Calculated properties

Crystal; Space group; System; Theory; Remark; Result
Rh2DySi2; I4/mmm, no. 139; -; r²SCAN; -; volume 16 Å³ per atom
AlCoRuTa; F-43m, no. 216; Ir at the Co position (Ir_Co), 1-in-8 replacement; r²SCAN; -; substitution energy E_sub -1.0 eV
ordered Hf0.5Ti2.5Si2; P4/m, no. 83; -; r²SCAN; -; E_form -0.8 eV per atom
In2Sc3YN6; C2, no. 5; neutral Sc vacancy (V_Sc) (site 3 of 3), 36-atom simulation cell, with respect to the elemental phases; mBEEF; doubtful: it includes the strain energy of another functional's geometry; formation energy 9.5 eV
ZrAg3NaSe2S2; Cmm2, no. 35; -; HSE; -; volume 27 Å³ per atom
ordered Sn0.4Si0.6; Cm, no. 8; neutral Si vacancy (V_Si) (site 2 of 6), Si-rich environment, 30 atoms per supercell; GGA-PBEsol; doubtful: a label or description may not fit the structure that was computed; formation energy 1.2 eV
Ru5VTa2 (100); Pbam, no. 55; d_slab = 8.0 Å; PET-OMat-S (machine-learned potential); -; E_surf 2.8 J/m^2
NbTaO5; C2, no. 5; Cl at the O position (Cl_O) (site 1 of 6), 1-in-20 replacement; optB88-vdW; doubtful: it includes the strain energy of another functional's geometry; substitution energy E_sub 4.0 eV